Task: estimate the r2SCAN meta-GGA result for ZrIrPdGa (I$\bar{4}$m2).
Answer: per-atom electron population of the occupied Zr(4d) states 3.0, normalized first moment of the occupied Zr 4d projected density of states about E$_{F}$ -3.30 eV, per-atom electron population of the occupied Ir(5d) states 8.0, normalized first moment of the occupied Ir 5d projected density of states about E$_{F}$ -3.14 eV, per-atom electron population of the occupied Pd(4d) states 9.2 and normalized first moment of the occupied Pd 4d projected density of states about E$_{F}$ -4.06 eV

Task: estimate the r2SCAN meta-GGA result for Ru$_{4}$AlGe$_{3}$ (P4/mmm).
Answer: cell volume per atom 13.5 Å^3/atom

Q: What does r²SCAN+rVV10 give for C$_{12}$H$_{13}$NO$_{3}$S (P2$_{1}$)?
A: The magnitude of the S quadrupole coupling constant is 30.3 MHz and the position of the highest-frequency peak in the sulfur NQR spectrum is 17.3 MHz.

Q: What does r2SCAN meta-GGA give for SrAu$_{2}$ZnSi (I$\bar{4}$m2)?
A: The calculated band gap E$_{g}$ is 0.00 eV.

Task: estimate the r²SCAN+rVV10 result for La$_{2}$YSb$_{2}$ (P4/mbm).
Answer: C$_{11}$ 89.9 GPa, C$_{12}$ 50.8 GPa, C$_{13}$ 42.1 GPa, C$_{33}$ 100 GPa, C$_{44}$ 44.8 GPa and C$_{66}$ 32.8 GPa

Q: What does r2SCAN meta-GGA give for ScIrIn (P$\bar{6}$2m)?
A: The unscreened plasma energy of the conduction electrons is 3.52 eV, the minimum unscreened ħω_p over polarizations is 3.31 eV, the lowest-energy plasmon is 12.31 eV, the solar absorptance of an opaque sample is 48 %, the luminous transmittance T$_{lum}$ for a 10 nm thin film is 26 % and the spectral extent of optical hyperbolicity is 0.00 eV.

Q: What does r2SCAN meta-GGA give for HfZr$_{3}$C$_{2}$Te$_{2}$ (P3m1)?
A: The unscreened plasma energy of the conduction electrons is 3.31 eV, the minimum unscreened ħω_p over polarizations is 2.88 eV, the lowest-energy plasmon is 18.81 eV, the solar absorptance of an opaque sample is 50 %, the luminous transmittance T$_{lum}$ for a 10 nm thin film is 39 % and the spectral extent of optical hyperbolicity is 0.00 eV.

Q: What does r²SCAN shifted to the HSE06 gap give for Cs$_{3}$RbV$_{2}$O$_{7}$ (C2/m)?
A: The energy at which direct absorption first reaches 1 per micrometre is 5.21 eV, the calculated offset of the absorption onset above the band gap is 0.03 eV, the energy at which direct absorption first reaches 10 per micrometre is 5.29 eV, the optical absorption coefficient for vertical transitions at a wavelength of 589 nm is 0.00 per μm and the maximum theoretical PV efficiency for a 0.5-micrometer-thick absorber (direct absorption only) is 0.0 %.

Q: What does r2SCAN meta-GGA give for Au$_{7}$ZnAl$_{2}$ (I4/mmm)?
A: The per-atom electron population of the occupied Au(5d) states is 9.7, the normalized first moment of the occupied Au 5d projected density of states about E$_{F}$ is -4.92 eV, the per-atom electron population of the occupied Zn(3d) states is 10, the normalized first moment of the occupied Zn 3d projected density of states about E$_{F}$ is -7.73 eV, the per-atom electron population of the occupied Al(3p) states is 2.5 and the normalized first moment of the occupied Al 3p projected density of states about E$_{F}$ is -4.18 eV.

Task: estimate the r2SCAN meta-GGA result for SrIrGe$_{2}$Si (I4mm).
Answer: density of states at the Fermi level 0.33 per eV per atom

Task: estimate the r2SCAN meta-GGA result for Sr$_{3}$Zn$_{2}$In$_{2}$Ge$_{4}$ (P$\bar{3}$m1).
Answer: solar absorptance of an opaque sample 51 %, luminous transmittance T$_{lum}$ for a 10 nm thin film 20 %, spectral extent of optical hyperbolicity 0.00 eV and avg. Im ε$_{inter}$ for λ from 800 to 2500 nm 6.6

Task: estimate the r2SCAN meta-GGA result for Na$_{2}$SO$_{4}$ (Cmcm).
Answer: hole effective mass along a 3.3 m0, hole effective mass along c 3.5 m0 and m$_{h}$* along b 5.2 m0

Task: estimate the r2SCAN meta-GGA result for YIrIn (P$\bar{6}$2m).
Answer: wavelength of the reflectance dip 540 nm and reflectance at the dip 45 %

Q: What does r2SCAN meta-GGA give for Pb$_{2}$CuUS$_{5}$ (Cmc2$_{1}$)?
A: The formation energy per atom is -0.99 eV atom⁻¹.

Q: What does r²SCAN+rVV10 shifted to the HSE06 gap give for CePrBr$_{5}$ (P2$_{1}$/m)?
A: The refractive index extrapolated to infinite wavelength is 2.31, the ε$_{inf}$ is 5.35, the real refractive index (589 nm) is 2.05, the double refraction at long wavelengths is 0.350, the 589 nm birefringence is 0.260 and the energy at which direct absorption first reaches 1 per micrometre is 1.32 eV.

Q: What does r2SCAN meta-GGA give for ZnO (P3m1)?
A: The per-atom electron population of the occupied Zn(3d) states is 9.9, the normalized first moment of the occupied Zn 3d projected density of states about the VBM is -4.64 eV, the per-atom electron population of the occupied O(2p) states is 5.4 and the normalized first moment of the occupied O 2p projected density of states about the VBM is -3.14 eV.

Q: What does r2SCAN meta-GGA give for Sc$_{2}$HfInC (P4/mmm)?
A: The calculated energy gap including spin-orbit interaction is 0.00 eV.

Q: What does HSE06 hybrid DFT give for KAc(NH$_{2}$)$_{4}$ (C2/c)?
A: The calculated band gap E$_{g}$ is 3.75 eV.

Task: estimate the r2SCAN meta-GGA result for Ba2MgZn4Ge3 (P-4m2).
Answer: Ba 5d projected DOS at the Fermi level (states/eV per Ba atom) 0.41, Zn 3d projected DOS at the Fermi level (states/eV per Zn atom) 0.009, Ge 4s projected DOS at the Fermi level (states/eV per Ge atom) 0.019 and Ge 4p projected DOS at the Fermi level (states/eV per Ge atom) 0.30

Task: estimate the r2SCAN meta-GGA result for Ca2PtSn (P21/m).
Answer: EFG V$_{zz}$ (Sn) 5.15 ×10²¹ V/m² and η of the EFG at Sn 0.29

Q: What does r²SCAN+rVV10 give for RbGe$_{2}$Br$_{5}$ (Cmcm)?
A: The ⟨V$_{Bader}$⟩(Rb) is 27.9 Å^3, the ⟨V$_{Bader}$⟩(Ge) is 18.4 Å^3 and the ⟨V$_{Bader}$⟩(Br) is 36.7 Å^3.

Task: estimate the HSE06 hybrid DFT result for RbLaTeCl$_{2}$ (Cmcm).
Answer: calculated band gap E$_{g}$ 1.88 eV

Q: What does r2SCAN meta-GGA give for ScGaAl$_{6}$ (Cmmm)?
A: The formation energy per atom is -0.13 eV atom⁻¹.

Task: estimate the r2SCAN meta-GGA result for Y5Rh4Pt (P4/mmm).
Answer: average net Bader charge per Y atom 1.64 e, average net Bader charge per Rh atom -1.62 e and average net Bader charge per Pt atom -1.72 e